Computed values

MoBr$_{3}$ on the Mo/Si-terminated (110) surface of tetragonal MoSi$_{2}$ was studied in rev-vdW-DF2, where its closest Mo(ads)–Si(surf) contact equals 2.19 Å, its shortest adsorbate-surface Mo-Mo bond length equals 3.05 Å, its closest Br(ads)–Mo(surf) contact equals 2.74 Å and its largest Mo-Br bond length inside the adsorbate equals 2.59 Å.